First-principles data

Formula	Space group	System	Theory	Remark	Result
Ba2SrTeO6	R-3	(01-12) surface	r2SCAN	from the mean of two faces 0.7 eV apart; about 1.2 eV less on a face of like energy	semilocal electron affinity 0.59 eV; semilocal ionisation energy 4.85 eV
D88 Zr₅Si₃(11-22) surface	-	-	r2SCAN	-	surface energy 1.9 J/m2